Crystal; Symmetry; Case; Theory; Remark; Result
(0 1 0)-oriented CoFe surface; Cmmm; 11.9 Å film; DFT (PBEsol); -; work function 5.0 eV
(1 0 0)-oriented Mg5ZnO6 surface; C2/m; 12.7 Å film; DFT (PBE); -; ionization potential 5.3 eV
(1 1 0)-oriented B1 indium(III) phosphide surface; -; 5.8 Å film; rev-vdW-DF2; -; density of states within about 0.2 eV of the Fermi level 0.647 states/eV per atom
CdH2O2; P-3m1; Sb_Cd center, 1 in 9; rev-vdW-DF2; -; substitution energy 1.4 eV
(0 1 0)-oriented TlAlPAs surface; Pm; 18.7 Å film; DFT-LDA; doubtful: it includes the strain energy of another functional's geometry; surface energy 0.6 J/m²
(1 0 0)-oriented PtNiSi2 surface; Pmn21; 3.5 Å film; DFT (PBE); -; surface energy 1.5 J/m²
ordered Zr0.75Ti0.25O2; I-42m; v_O⁰ center (4-fold site), 24-atom cell; DFT (PBEsol); -; largest shift of a host atom 0.235 Å
PtNiCuAl3; R3m; -; rSCAN; -; density of states within about 0.4 eV of the Fermi level 0.471 states/eV per atom
ordered Rb0.75Na0.25MgF3; Im-3m; H_i⁰ center, 40-atom cell; DFT (PBE); doubtful; largest spin moment on one atom 0.653 μB
lead sulphide; -; nanosheet; r2SCAN meta-GGA; -; electron affinity 2.5 eV
Sc2GaAlN4; P3m1; neutral N vacancy (next to 1 Al and 3 Sc), 32-atom cell, from the pure elements; PET-OMat-S (machine-learned potential); -; formation energy 3.5 eV
HfSn3S8; R-3m; In_Sn center, 1 in 6; MACE-MPA-0 (machine-learned potential); -; substitution energy 0.5 eV
LaAlSi; I41md; v_Al⁰ center, 30-atom cell, from the pure elements; TPSS; doubtful: it includes the strain energy of another functional's geometry; formation energy 1.3 eV
(1 0 0)-oriented Co3NiCu2 surface; C2/m; 6.2 Å film; DFT (PBE); -; "mean distance to the nearest neighbour 2.465 Å; distance between the film's outermost nuclei 4.239 Å; shortest distance between two atoms 2.439 Å"
Ge4H; -; nanosheet; DFT (PBE); -; ionization potential 4.4 eV
Lu2InAl2As; Amm2; -; DFT (PBE); -; bulk modulus 72 GPa